Computed values

When a free-standing (112) film of 8 cation layers cut from tetragonal (P42/nmc) HfO2 (indexed on a 3.6 × 3.6 × 5.2 Å cell, with 1 × (O added as a peroxide) on each face per 36 Å² cell) is calculated with HSE06 on r2SCAN+rVV10 geometries (remark: not checked against measurements; the bare film is only metastable), the energy of the peroxide-bearing film minus that of the bare film and the O<sub>2</sub> consumed, per added O is -0.485 eV and the ionization potential change ΔI compared with the bare slab (bulk valence band top to vacuum level, both faces averaged) is 1.41 eV.

We ran r2SCAN on r2SCAN+rVV10 geometries on a free-standing (100) film of 6 cation layers cut from polar orthorhombic (Pca21) ZrO2 (polar axis c, with 2 NH3 taken up on each face per 26 Å² cell) (remark: not checked against measurements; the bare film is only metastable) and found that its [E(slab + n NH<sub>3</sub>) − E(bare slab) − n E(NH<sub>3</sub>)]/n is -0.822 eV.

When a freestanding Hf<sub>0.5</sub>Zr<sub>0.5</sub>O<sub>2</sub> membrane with (001) faces and 6 cation layers, derived from the antipolar orthorhombic Pbca polymorph (indexed on a 10.0 × 5.2 × 5.1 Å cell, Hf and Zr in alternate planes, with 5 H2O taken up on each face per 53 Å² cell) is calculated with PBEsol on r2SCAN+rVV10 geometries (remark: the same calculation in r2SCAN+rVV10 missed its lab check; the bare film is only metastable), the [E(slab + n H<sub>2</sub>O) − E(bare slab) − n E(H<sub>2</sub>O)]/n is -1.479 eV.